Compound & Space group & Case & Method & Remark & Result \\
\hline
chalcopyrite CdSiAs2 & I-42d & As on Si's site & r2SCAN with HSE06 band edges & - & transition level above valence band (+1/0) 1.01 eV; transition level below conduction band (+1/0) 0.42 eV; transition level above valence band (0/-1) 1.23 eV; transition level below conduction band (0/-1) 0.20 eV \\
monoclinic Ba$_{2}$Si$_{3}$O$_{8}$ & P2$_{1}$ & Si-site Al (Al$_\text{Si}$), 2a site at (0.47, 0.53, 0.81) & HSE06 & - & emission width at 300 K (electron capture at charge 0) 0.80 eV \\
α-quartz SiO$_{2}$ & - & complex formed by Si-site Ge and O-site S (Ge$_\text{Si}$–S$_\text{O}$) & r²SCAN & Ge_Si–S_O(+3) may not be converged; the host may rearrange around Ge_Si–S_O(+3) & metastable transition level above valence band (+3/+2) -0.27 eV \\
monoclinic HfO$_{2}$ & - & complex formed by Hf-site Mg and a vacant O site (Mg$_\text{Hf}$–Va$_\text{O}$) & HSE06 & the host may rearrange around Mg_Hf–v_O(+2) & binding energy (positive if they attract) (Mg_Hf(0) + v_O(+2) → Mg_Hf–v_O(+2)) 1.07 eV \\
NaErO2 & C2/c & O vacancy, site 8f at 0.21 0.44 0.21 & r2SCAN with HSE06 band edges & 4f levels left out & transition level above valence band (+2/+1) 2.68 eV; transition level below conduction band (+2/+1) 3.19 eV; transition level above valence band (+1/0) 4.14 eV; transition level below conduction band (+1/0) 1.73 eV \\
double perovskite Ca2FeOsO6 & P21/c & (10-1) surface, ending in half a plane of O over half a plane of O, O, Ca2FeOs, O, 2 O, 2 O and O & r2SCAN+U & - & outer atoms move out from slab middle (O) -0.17 Å \\
anatase TiO$_{2}$ & - & complex formed by Ti-site Mg and Ti-site Y (Mg$_\text{Ti}$–Y$_\text{Ti}$) & HSE06 & the host may rearrange around Mg_Ti–Y_Ti(0) & transition level above valence band (0/-1) 1.34 eV; transition level below conduction band (0/-1) 2.31 eV \\
tetragonal Ba$_{2}$TeSe$_{2}$ & I4/mmm & excess electron self-trapped as a small polaron & r2SCAN+rVV10 & - & trapping energy 0.31 eV; level below conduction band 1.20 eV; distortion energy 0.89 eV; hopping barrier 0.31 eV \\